DFT results

With RPBE-D3//r2SCAN+rVV10, we obtain for Si(nPr)(OMe)3 adsorbed on amorphous Si3N4 with 4.3 NH2 and 4.3 NH per nm² (molecular adsorption, coverage 0.43 nm⁻²) (remark: not checked against measurements; one small patch, and a learned potential made the glass; the surface is metastable, as it has a lower form) a binding energy to the surface (negative if bound) of -0.91 eV.

Calculations on substitutional Ta at a top-layer Al site of the Al-terminated Al3Ti(110) surface with RPBE on rescaled rev-vdW-DF2 geometries (remark: the same calculation in rev-vdW-DF2 missed its lab check on pure metals) yield an energy to replace one aluminum atom with tantalum using the elemental solids as reservoirs of 1.94 eV and an E_seg (vs. equivalent site 5.4 Å deep, negative when this site is preferred) of 0.74 eV.

With PBEsol ΔSCF on r2SCAN+rVV10 geometries, we obtain for a Mo atom (bonded to 6 F) of intact adsorbed MoF6 on bare NiSi(010), in the setting Pnma, whose b is the shortest axis (coverage 0.89 per nm²) (remark: not checked against measurements; the thin slab distorts; the surface is metastable, as it has a lower form; partly dissociated, with a bond stretched by over 18%; at best metastable, as a reacted form is lower; about the mean of a spin-split line; less sure for a transition metal in a compound) a Mo 3d5/2 BE shift from Mo with 6 bonded F neighbors in MoF6 vapor (WF of the adsorbate-free surface added) of -8.45 eV.

Calculations on an O atom (bonded to 2 In and 1 Ga; 3.24 Å from the defect) at an O vacancy (charge +2; the missing O was bonded to 1 In and 2 Ga; nearest metals Ga at 1.6 Å, Ga at 2.1 Å, In at 2.3 Å, In at 3.3 Å and Zn at 3.6 Å) in melt-quenched amorphous InGaZnO4 (quench rate 270 K/ps) with r2SCAN meta-GGA (remark: such values missed their lab check; a learned potential made the glass; includes a lasting rearrangement of the glass) yield a C_Q(¹⁷O) of 5.66 MHz and an EFG asymmetry parameter η of 0.34.

With LDA on r2SCAN+rVV10 geometries, we obtain for a freestanding (011)-oriented HfO2 thin film 8 cation layers thick, cut from the ferroelectric orthorhombic Pca2_1 phase (polar along c, added F⁻/H⁺ ion pairs at 1 per 37 Å² cell, anion on the positive face and cation on the negative) (remark: not checked against measurements) a surface formation energy (mean of both faces, relative to the crystal and free HF at 0 K) of 1.20 J/m², an energy with respect to the bulk monoclinic (P21/c) phase and isolated HF at 0 K of 394.8 meV per cation and an energy of the uncleaved crystal above the bulk monoclinic phase (space group P21/c) of 48.6 meV per cation.

With r2SCAN with spin–orbit coupling + Boltzmann transport with a constant relaxation time, we obtain for PPd5Zn in P4/mmm (r2SCAN-optimized geometry) (remark: the same calculation in r2SCAN missed its lab check on Hall coefficients for a constant mean free path) an ordinary R_H (B ∥ a, B → 0, 295 K) of 1.55 ×10⁻¹⁰ m³/C, an initial slope dρ_H/dB of the ordinary Hall resistivity at 295 K for B ∥ c (negative if electron-like) of -2.21 ×10⁻¹⁰ m³/C and a low-field ordinary Hall constant at 295 K, averaged over field directions (positive if hole-like) of 0.296 ×10⁻¹⁰ m³/C.

With r2SCAN ΔSCF, we obtain for Zr on In's site in zinc-blende InP in F-43m (charge +1, atom: In with 4 P at 2.55 to 2.60 Å, 4.2 Å from the defect) (remark: such values missed their lab check, which had only other elements; one k-point can split like atoms by about 0.3 eV) an In 3d core-electron binding energy shift (ΔCEBE) relative to the pristine lattice of 0.28 eV, an initial-state contribution to the In 3d core-level shift relative to the perfect crystal of 0.29 eV and a ΔE_B(In 3d) due to final-state effects (vs. the pristine host) of -0.01 eV.

Calculations on polar o-HfO2 with 6.25% of the cations replaced by In and 1.56% of the O sites left vacant as compensation (one Hf30In2O63 quasi-random supercell as a single-domain (111) film, equibiaxial strain of 0%, Voigt axes set with 1 on the long axis and 3 on the polarization vector counted from the fluorite structure) with r2SCAN+rVV10 yield an electronic (clamped-ion) part of the piezoelectric coefficient e33 of 0.58 C/m2, an e33 − e33^(0), with e33^(0) the clamped-ion term of -1.80 C/m2 and a clamped-ion elastic stiffness constant c33 of 450 GPa.